At the HSE06+D3(BJ) level, HfSTe (R3̄m) (remark: doubtful: the gap is so narrow that the bands may be crossed or inverted) shows a calculated band gap of 0.09 eV.

At the optB88-vdW level, NiCu₂Zn₃ (P4/mmm) shows an energy of formation of -0.13 eV per atom.

According to GGA-PBEsol, MoPt₂Al (P4/mmm) (remark: without LO-TO splitting) has a top optical phonon of 331 cm⁻¹.

According to PET-MAD-S 1.6 (machine-learned potential), Fr2YInI6 (Fm-3m) (remark: without LO-TO splitting) has a top optical phonon of 149 cm⁻¹.

According to GGA-PBEsol, Sr4Sb2O (I4mm) (remark: doubtful) has a static permittivity of 23.2.

According to rMS-RPBEl, Fe₂P₂O₇ (ferrous pyrophosphate) (C2/m) has a calculated band gap of 0.43 eV.

At the LDA level, rock-salt GaTe (Fm-3m) (+6.75% shear strain between [001] and [110]) shows a calculated band gap of 0.00 eV. As measured, unstrained GaTe (monoclinic, C2/m) has a band gap of 1.7 eV.

At the HSE level, NaYOsH₆ (F4̄3m) (remark: without LO-TO splitting) shows a top optical phonon of 2006 cm⁻¹.